- tetragonal Fe3Pt2Ni(110) surface [P4/mmm, #123], 7.5 Å film: DFT-PBEsol surface energy 2.53 J/m²
- orthorhombic TaPt(100) surface [Pmma, #51], 16.1 Å film: PET-OMat-S (machine-learned potential) surface energy 2.05 J/m²
- Mg3Bi2 [R-3c], (0001) surface, 8.6 Å film: LAK (remark: doubtful: it includes the strain energy of another functional's geometry) surface energy 0.38 J/m²
- tetragonal Sc5Au4In(101) surface [P4/mmm, #123], 6.6 Å film: DFT (LDA) density of states within about 0.2 eV of the Fermi level 1.051 states/eV per atom